At the DFT (LDA) level, a neutral Rh-on-Hf antisite in cubic HfRuRhIn (F$\bar{4}$3m, No. 216) (32-atom simulation cell) (remark: doubtful: the average over energy may be far from the value at the Fermi level itself, and can even change the other way) shows a density of states within about 0.4 eV of the Fermi level of 0.368 states/eV per atom.
At the hybrid DFT (HSE06) level, tetragonal Zr$_{4}$PtCu (100) (I422, No. 97) (film thickness 10.0 Å) shows a work function of 3.25 eV.
At the DFT (PBEsol) level, rhombohedral Sc$_{3}$O (R$\bar{3}$c, No. 167) shows a volume of 17.2 Å³ per atom.
According to hybrid DFT (HSE06), trigonal Ga$_{3}$AlPAs$_{3}$ (11$\bar{2}$0) (P3m1, No. 156) (film thickness 7.9 Å) has an electron affinity of 3.63 eV.
According to WC, a neutral H interstitial in triclinic LaAu$_{10}$Ag$_{2}$ (P$\bar{1}$, No. 2) (26-atom simulation cell) has a density of states within about 0.4 eV of the Fermi level of 0.301 states/eV per atom.
At the r²SCAN+rVV10 level, the (100) surface of BaCoSi2 (Pmmn) (5.8 Å film) shows a work function of 3.12 eV.
According to BEEF-vdW, rhombohedral Ca$_{2}$MnI$_{6}$ (R$\bar{3}$, No. 148) has a calculated band gap of 2.01 eV.
At the DFT (r2SCAN) level, orthorhombic Sr$_{3}$InAlSi$_{2}$ (010) (Imm2, No. 44) (film thickness 4.8 Å) shows a density of states within about 0.2 eV of the Fermi level of 0.893 states/eV per atom.